First-principles data

We ran r2SCAN+D3(BJ) on In4Se3S (P-3m1) (P-3m1 order with 17% unlike pairs) and found that its formation energy per atom is -0.7 eV per atom.

We ran DFT (r2SCAN) on Ge3 Pd2 Pt1 Ti3 (Amm2) (remark: doubtful: it includes the strain energy of another functional's geometry) and found that its formation energy per atom is -0.7 eV per atom.

When Ga1 In1 N4 Sc2 (C2) is calculated with DFT (r2SCAN) (remark: doubtful: it includes the strain energy of another functional's geometry), the formation energy per atom is -1.1 eV per atom.

When AgLiO (Cmme) is calculated with SevenNet-0 (machine-learned potential), the formation energy per atom is -0.9 eV per atom.

We ran SevenNet-l3i5 (machine-learned potential) on In3AlGaN2As3 (Cm) and found that its formation energy per atom is -0.1 eV per atom.

When Cd1 Se1 Sn1 Te1 (Ima2) is calculated with DFT (LDA) (remark: doubtful: it includes the strain energy of another functional's geometry), the formation energy per atom is -0.2 eV per atom.

We ran DFT (LDA) on Cs2 Ge1 O4 Pb1 (C2) (remark: doubtful: it includes the strain energy of another functional's geometry) and found that its formation energy per atom is -1.8 eV per atom.

We ran PET-OMat-S+D3(BJ) (machine-learned potential) on CdZn2S2Se (P3m1) and found that its formation energy per atom is -0.7 eV per atom.

We ran DFT-PBE on Al1 C6 Co10 Ni12 (Fm$\bar{3}$m) and found that its formation energy per atom is 0.1 eV per atom.

When C1 Si1 Zr2 (R$\bar{3}$m) is calculated with PET-OMat-S (machine-learned potential), the formation energy per atom is -0.8 eV per atom.

When Fe4 Mn1 V1 (P$\bar{6}$m2) is calculated with DFT (r2SCAN) (remark: doubtful: it includes the strain energy of another functional's geometry), the formation energy per atom is 0.1 eV per atom.

We ran SevenNet-l3i5+D3(BJ) (machine-learned potential) on Ba2 O6 Ti1 Zr1 (P4/mmm) (initial structure: P4/mmm) and found that its formation energy per atom is -3.2 eV per atom.

We ran DFT (LDA) on NaCl-type InSe (remark: doubtful: it includes the strain energy of another functional's geometry) and found that its formation energy per atom is -0.4 eV per atom. In experiments on InSe (phase not stated), the formation enthalpy is -28 kcal/mol, or -0.607 eV/atom (298 K).

We ran DFT-PBEsol on Ru1 Si1 Zr1 (P$\bar{6}$2m) and found that its formation energy per atom is -1.0 eV per atom.

When Hg4 In1 Sr2 Tl1 (R$\bar{3}$m) is calculated with PBE+D3, the formation energy per atom is -0.4 eV per atom.

We ran DFT (r2SCAN) on Al1 C2 Mo1 Ti2 (P6$_{3}$mc) and found that its formation energy per atom is -0.8 eV per atom.

When ordered Hf$_{0.75}$Zr$_{0.25}$O$_{2}$ (Pmm2) is calculated with LAK (remark: doubtful: it includes the strain energy of another functional's geometry), the formation energy per atom is -3.9 eV per atom.

We ran DFT (r2SCAN) on Hg1 Se4 Sn2 Zn1 (P4/nmm) (remark: doubtful: it includes the strain energy of another functional's geometry) and found that its formation energy per atom is -0.2 eV per atom.

We ran TPSS on Ge1 Ni1 W1 (P4/nmm) (remark: doubtful: it includes the strain energy of another functional's geometry) and found that its formation energy per atom is 0.0 eV per atom.

We ran DFT-PBEsol on Co2RuSi (Fm-3m) and found that its formation energy per atom is 0.0 eV per atom.

We ran DFT-PBEsol on ordered Sn$_{0.5}$Si$_{0.5}$S$_{2}$ (C2) and found that its formation energy per atom is -0.4 eV per atom.

We ran DFT-PBE on ordered Sc$_{0.5}$Al$_{0.5}$N (C2/m) (remark: doubtful: it includes the strain energy of another functional's geometry) and found that its formation energy per atom is -1.5 eV per atom.

We ran PET-MAD-S 1.6 (machine-learned potential) on BaCdAsF (P4/nmm) and found that its formation energy per atom is -2.1 eV per atom.

We ran revTPSS on Al1 As1 In7 Sb7 (Pm) (remark: doubtful: it includes the strain energy of another functional's geometry) and found that its formation energy per atom is 0.0 eV per atom.

We ran DFT-PBE on AgAlB4C4 (P2/m) and found that its formation energy per atom is 0.0 eV per atom.

We ran DFT-PBEsol on Ag2 Au3 Sn1 (C2/m) and found that its formation energy per atom is -0.1 eV per atom.

When CoCu (P-6m2) is calculated with DFT-PBE, the formation energy per atom is 0.2 eV per atom.

When Al2 C1 Th1 (R$\bar{3}$m) is calculated with MACE-MPA-0 (machine-learned potential), the formation energy per atom is 0.1 eV per atom.

When In3 Lu1 O6 (R3) is calculated with DFT-PBE, the formation energy per atom is -2.1 eV per atom.

We ran DFT (LDA) on Li2CdSnPb2 (R3m) (remark: doubtful: it includes the strain energy of another functional's geometry) and found that its formation energy per atom is -0.2 eV per atom.

When ordered Si$_{0.5}$Ge$_{0.5}$ (Cc) is calculated with DFT-PBEsol, the formation energy per atom is 0.0 eV per atom.

We ran PET-OMAD-S (machine-learned potential) on BaAu2Se2 (I4/mmm) and found that its formation energy per atom is -0.7 eV per atom.